Simulation summary

With r2SCAN+D3(BJ), we obtain for LaKCsFrI6 [F-43m] (remark: doubtful: the cell and its end members may not have kept one structure) a ΔE_mix vs. Fm-3m Fr2KLaI6 and Fm-3m Cs2KLaI6 of -0.015 meV atom⁻¹.